Within GGA-PBE, Ga4P2AsSb [Cm] is found to have a volume of 23.7 Å³ per atom. Within SevenNet-l3i5 (machine-learned potential), O6 Pb1 Sr1 Zr2 [Pmm2, #25] (uniaxial strain ε = +1.5% along [010]) is found to have a volume of 15.2 Å³ per atom. Ge2 Sb2 Se5 [P-3m1, #164] was studied in r2SCAN+rVV10, where its volume equals 24.9 Å³ per atom. Within PET-MAD-S 1.6 (machine-learned potential), Cu3 Pd2 [P4/mmm, #123] is found to have a volume of 12.9 Å³ per atom.